Computed values

r2SCAN gives an ordered alloy with P on 1 of 8 As sites in GaAs (F-43m) (neutral Ga8As7P cell of symmetry F-43m, in shear on (111) along [11-2], other stresses relaxed) a volumetric strain at a shear strain of 1.4% of 0.0 %, a volumetric strain at a shear strain of 3.5% of 0.0 %, a volumetric strain at a shear strain of 7% of -0.1 %, a volumetric strain at a shear strain of 10.5% of -0.1 %, a volumetric strain at a shear strain of 14% of -0.3 % and a volumetric strain at a shear strain of 17.5% of -0.5 %.